Calculated properties

r2SCAN gives TaP4 [C2/c] a formation energy of -0.4 eV per atom. r2SCAN gives VGa3 [I4/mmm] a formation energy of -0.2 eV per atom. r2SCAN gives YMgAu4Zn2 [R-3m] a formation energy of -0.5 eV per atom. r2SCAN gives NaBiCu2F8 [I422] a formation energy of -2.3 eV per atom. r2SCAN+rVV10 predicts that MnPdSb6 [C2/m] has a formation energy of -0.2 eV per atom. r2SCAN gives Cu3Zn13 [Amm2] a formation energy of -0.1 eV per atom. r2SCAN predicts that In2HfF11 [Ibam] has a formation energy of -3.0 eV per atom. r2SCAN+U predicts that CsMnO2 [C2/c] has a formation energy of -1.9 eV per atom. r2SCAN predicts that ordered AgIn0.5Al0.5 [C2/m] has a formation energy of 0.0 eV per atom. r2SCAN gives Sr3Pd4Si2 [C2/m] a formation energy of -0.7 eV per atom. r2SCAN+rVV10 gives Tl6PbBr8 [R-3] a formation energy of -0.9 eV per atom. r2SCAN gives NpPu2F8 [C2/m] a formation energy of -4.0 eV per atom. r2SCAN gives NbMn4Ga [F-43m] a formation energy of 0.0 eV per atom. r2SCAN gives MgPd2Pt5 [I4/mmm] a formation energy of -0.4 eV per atom. r2SCAN+rVV10 predicts that C18H48GeSi4 [R3] has a formation energy of -0.2 eV per atom. r2SCAN+rVV10 gives mercurous nitrite (HgNO2) [P2_1/c] a formation energy of -0.2 eV per atom. r2SCAN+rVV10 gives FrKI2 [R-3m] a formation energy of -1.7 eV per atom. r2SCAN predicts that Y2Au3Zn [Fmmm] has a formation energy of -0.8 eV per atom. r2SCAN gives Ti3Cu4Si4 [Immm] a formation energy of -0.5 eV per atom. r2SCAN predicts that Ti2Mo [C2/m] has a formation energy of -0.1 eV per atom. r2SCAN predicts that Rb2Hg(CO3)2 [C2/m] has a formation energy of -1.5 eV per atom. r2SCAN gives Zr2CoPdCu [P21/m] a formation energy of -0.3 eV per atom. r2SCAN+rVV10 gives K2P3 [Fddd] a formation energy of -0.6 eV per atom. r2SCAN+rVV10 gives Tl2Ti(BO3)2 [R-3m] a formation energy of -2.4 eV per atom. r2SCAN predicts that ordered Ta0.5Nb0.5GeAs [P4mm] has a formation energy of -0.4 eV per atom. r2SCAN predicts that Fe6RhPt [P4/mmm] has a formation energy of -0.2 eV per atom. r2SCAN predicts that Sc2IrPtGa4 [Amm2] has a formation energy of -0.9 eV per atom. r2SCAN gives Ba2PrRuO6 [Fm-3m] a formation energy of -2.6 eV per atom. r2SCAN predicts that LaBi2O4Br [P4/mmm] has a formation energy of -2.1 eV per atom. r2SCAN+rVV10 predicts that HgZr2Br4 [C2/m] has a formation energy of -1.2 eV per atom. r2SCAN+rVV10 predicts that Pd5BiSe2 [I4/mmm] has a formation energy of -0.3 eV per atom. r2SCAN predicts that Ni2MnSi [P4/mmm] has a formation energy of -0.4 eV per atom.